a free-standing (001) film of 6 cation layers cut from tetragonal (P42/nmc) HfO2, indexed on a 3.6 × 3.6 × 5.2 Å cell, with 1 × (O replaced by 2 Cl) on each face per 25 Å² cell by r2SCAN+rVV10 (remark: not checked against measurements; it may have no barrier to the lower form; only metastable) → mean interplanar spacing of cation planes 1 and 2 over both film surfaces, indexed from each surface inwards 2.473 Å, mean interplanar spacing of cation planes 2 and 3 over both film surfaces, indexed from each surface inwards 2.590 Å, mean interplanar spacing of cation planes 3 and 4 over both film surfaces, indexed from each surface inwards 2.552 Å